{"compound": "tetragonal MoHfN", "space_group": "P4/nmm", "system": "(100) face, 9.5 Å film", "method": "DFT-PBEsol", "density of states N(E) averaged over approximately EF ± 0.2 eV [states/eV per atom]": 0.620}
{"compound": "hexagonal Ga4YbMg", "space_group": "P-6m2", "system": "(11-20) face, 10.9 Å film", "method": "DFT-PBEsol", "density of states N(E) averaged over approximately EF ± 0.2 eV [states/eV per atom]": 0.702}
{"compound": "Au3GeSb", "space_group": "P-1", "system": "(010) surface, 18.7 Å film", "method": "hybrid DFT (HSE06)", "remark": "doubtful", "density of states N(E) averaged over approximately EF ± 0.2 eV [states/eV per atom]": 0.315}
{"compound": "tetragonal IrMgGe", "space_group": "P4/nmm", "method": "BLYP", "density of states N(E) averaged over approximately EF ± 0.2 eV [states/eV per atom]": 0.420}